compound  symmetry  method  calculated band gap [eV]  expt.
Ir1 Ti1  No. 123  optB88-vdW  0.00  Ir1 Ti1 (phase not stated): band gap 0 eV (a metal, no gap)